DFT results

Compound, Space group, Functional, Remark, Energy of mixing from Cs2ThI6 and Cs2ThBr6 in the Fm-3m structure [meV/atom]
tetragonal Cs2ThI2Br4, I4/mmm, PET-OMat-S (machine-learned potential), doubtful: the cell and its end members may not have kept one structure, 0.894